First-principles data

* Cd2SnHgS2Te2 (space group Cm): BEEF-vdW formation energy from the elements -0.30 eV/atom
* Sr4Zn (space group Pm-3m), same cell size and shape as Sr4Ag: LDA (remark: doubtful) mean density of states in a window of roughly ±0.2 eV centred on E_F 1.488 states/eV per atom